Simulation summary

According to HISS, a Mo interstitial defect in monoclinic HfO2 (P21/c, no. 14) (net spin moment: 0 μB for charge +6, 1 μB for charge +5) (remark: an unsure charge correction; such values missed their lab check) has a relaxation energy in charge state +6, from the equilibrium geometry of charge state +5 of 0.96 eV, a Huang-Rhys parameter for charge state +6, from the relaxed geometry of charge state +5 of 23, a ħω_eff, charge state q = +6, along the +6/+5 configuration coordinate of 35 meV, a relaxation energy in charge state +5, from the equilibrium geometry of charge state +6 of 1.01 eV, a Huang-Rhys parameter for charge state +5, from the relaxed geometry of charge state +6 of 24 and a ħω_eff, charge state q = +5, along the +6/+5 configuration coordinate of 35 meV.